Calculated properties

- crystalline TaTiC2 on amorphous HfSiO4 with 7 O/nm² between them: DFT (r2SCAN) (remark: a learned potential made the glass; this method failed its lab check) WF_eff 3.976 eV
- Al$_{2}$O$_{3}$ with a crystalline Ti$_{3}$NbN$_{4}$ overlayer, with 7 interfacial O atoms per nm²: DFT (r2SCAN) (remark: a learned potential made the glass; this method failed its lab check) WF_eff 5.775 eV
- Al$_{2}$O$_{3}$ with a crystalline Ni$_{3}$Ag overlayer: DFT (r2SCAN) (remark: a learned potential made the glass; this method failed its lab check) WF_eff 4.634 eV
- SiO$_{2}$ with a Sr$_{3}$Hf overlayer: DFT (r2SCAN) (remark: a learned potential made the glass) WF_eff 2.953 eV, separated-electrode WF 2.532 eV
- HfO$_{2}$ with a largely disordered Ti$_{3}$Pb overlayer: DFT (r2SCAN) (remark: a learned potential made the glass; this method failed its lab check) WF_eff 3.671 eV
- Al$_{2}$O$_{3}$ with a crystalline RuTa overlayer, with 2 interfacial O atoms per nm²: DFT (r2SCAN) (remark: a learned potential made the glass; this method failed its lab check) WF_eff 4.437 eV
- Al$_{2}$O$_{3}$ with a largely disordered Cd$_{3}$Al overlayer, with 7 interfacial O atoms per nm²: DFT (r2SCAN) (remark: a learned potential made the glass; this method failed its lab check) WF_eff 4.517 eV
- Al$_{2}$O$_{3}$ with a crystalline Mo$_{3}$NbC$_{4}$ overlayer, with 4.5 interfacial O atoms per nm²: DFT (r2SCAN) (remark: a learned potential made the glass; this method failed its lab check) WF_eff 4.699 eV
- ZrO$_{2}$ with a crystalline Hf$_{3}$AlN$_{4}$ overlayer, with 4.5 interfacial O atoms per nm²: DFT (r2SCAN) (remark: a learned potential made the glass; this method failed its lab check) WF_eff 3.679 eV
- Al$_{2}$O$_{3}$ with an Al$_{3}$Ni overlayer: DFT (r2SCAN) (remark: a learned potential made the glass; this method failed a lab check: effective work function on HfO₂) WF_eff 3.675 eV
- HfO$_{2}$ with a crystalline Ta$_{3}$NbC$_{4}$ overlayer: DFT (r2SCAN) (remark: a learned potential made the glass; this method failed its lab check) WF_eff 3.978 eV
- SiO$_{2}$ with a La$_{3}$Pt overlayer: DFT (r2SCAN) (remark: a learned potential made the glass) WF_eff 3.026 eV, separated-electrode WF 2.595 eV